Calculated properties

[r2SCAN with HSE06 band edges] TaCr2 on Si(001) (remark: this method failed its lab check): n-type Schottky barrier = 0.53 eV, p-type Schottky barrier = 0.59 eV
[r2SCAN+rVV10] trigonal PtS2(0001) on trigonal La2O3(0001): ideal work of separation (W_sep) = 0.37 J/m2, shortest film–substrate distance = 3.03 Å, interfacial dipole shift = 0.14 eV
[dielectric-dependent PBE0] amorphous La0.9Be0.1O0.88N0.38 on GaN (remark: a learned potential made the glass): theoretical band gap of the dielectric = 3.162 eV
[DFT-r2SCAN] ZrB12/c-BN(001) metal-semiconductor junction: interface energy per unit area = 2.72 J/m2
[r2SCAN+rVV10] rhombohedral GaBO3(10-14) on orthorhombic KAuO2(011): ideal work of separation (W_sep) = 0.59 J/m2, shortest film–substrate distance = 2.01 Å, interfacial dipole shift = 1.23 eV
[r2SCAN+rVV10] B2 TiTc(111) on monoclinic As2Te3(001) (remark: this method failed a lab check: work of separation): ideal work of separation (W_sep) = 3.55 J/m2
[DFT-r2SCAN] amorphous Er0.5Si0.5O1.07N0.46 on GaN (remark: a learned potential made the glass): volumetric mass density of the gate dielectric = 6.005 g cm⁻³, ion-clamped dielectric constant of the insulator = 3.519
[a dielectric-dependent hybrid + spin-orbit coupling] interface of β-(AlxGa1−x)2O3 (x = 0.625) with β-Al1.5In0.25Ga0.25O3, strained to β-Ga2O3 (010) (remark: this method failed a lab check: barrier for holes): valence band offset (first layer relative to the second layer) = 0.123 eV
[r2SCAN with HSE06 band edges] Pt on F-terminated diamond(001) (remark: this method failed its lab check): n-type Schottky barrier = 2.53 eV, p-type Schottky barrier = 2.77 eV
[r2SCAN+rVV10] rhombohedral PdCoO2(0001) on monoclinic B4C(010): shortest film–substrate distance = 1.40 Å, interfacial dipole shift = 3.23 eV
[r2SCAN with HSE06 band edges] HfPd3/AlGaAs2(001) metal-semiconductor junction (remark: this method failed its lab check): n-type Schottky barrier = 1.01 eV, p-type Schottky barrier = 0.73 eV
[DFT-HSE06] interfacial sulfur impurity on silicon lattice sites, epitaxial NiSi2(111) on Si(111), type B, 1.95×10¹⁴ per cm² (remark: a lone dopant may differ; an idealized interface; the same calculation in r2SCAN failed its lab check): interfacial segregation energy relative to bulk NiSi2 = -1.23 eV, change in the conduction-band Schottky barrier with dopant segregation (doped − undoped) = -0.45 eV
[DFT-r2SCAN] interface between crystalline W3MoC4 and a-Al2O3 (remark: a learned potential made the glass): work function of the separated electrode = 4.217 eV, unrelaxed work of adhesion = 1.020 J/m2
[r2SCAN+rVV10] cubic LuPd(100) on monoclinic Zn2V2O7(111): shortest film–substrate distance = 2.06 Å, interfacial dipole shift = -1.58 eV
[DFT-HSE06] Si substituting for Ga at the Au(001)/β-Ga2O3(100) interface, 2.83×10¹⁴ per cm² (remark: a lone dopant may differ; an idealized interface; the same calculation in r2SCAN failed its lab check on Si and Ge): ΔE(X_Ga, bulk β-Ga2O3), referenced to the main interface site = 0.59 eV, substitutional site energy on the Ga site in the fourth atomic layer of β-Ga2O3, relative to the main interface site = -0.03 eV, ΔE(X_Ga, layer 2 of β-Ga2O3), referenced to the main interface site = 0.00 eV
[r2SCAN+rVV10] cubic LaAlO3(110) on rhombohedral RbSmO2(10-14): ideal work of separation (W_sep) = 0.92 J/m2, shortest film–substrate distance = 2.34 Å, interfacial dipole shift = 2.03 eV
[r2SCAN+rVV10] tetragonal SrGa4(112) on monoclinic Al2O3(100) (remark: this method failed a lab check: work of separation): ideal work of separation (W_sep) = 0.43 J/m2
[DFT-r2SCAN] Nb3Ge on Si(001): interface energy per unit area = 0.59 J/m2
[r2SCAN with HSE06 band edges] TaNi3/α-Ga2O3(11-20) metal-semiconductor junction (remark: this method failed its lab check): n-type Schottky barrier = 0.52 eV, p-type Schottky barrier = 4.10 eV
[r2SCAN with hybrid band edges] a-SiO0.44N1.04/GaN stack (remark: a learned potential made the glass; this method failed a lab check: barrier for electrons): ΔEc (barrier for electrons) = 2.559 eV
[DFT-r2SCAN] BePd/3C-SiC(110) metal-semiconductor junction: interface energy per unit area = 2.55 J/m2
[HSE06 + spin-orbit coupling] interface of InP with In0.5Al0.5As0.5625P0.4375, strained to InP (001): conduction band offset (second layer relative to the first layer) = 0.405 eV, valence band offset (first layer relative to the second layer) = -0.068 eV, theoretical Eg(first layer) = 1.384 eV, theoretical Eg(second layer) = 1.721 eV
[r2SCAN+rVV10] rutile RuO2(101) on tetragonal Nb5Se4(110): ideal work of separation (W_sep) = 1.75 J/m2, shortest film–substrate distance = 1.94 Å, work function difference (film minus the substrate) = 1.62 eV
[r2SCAN+rVV10 with HSE06 band edges] Pd(001) on a LaPO4(010) substrate: n-type Schottky barrier = 4.11 eV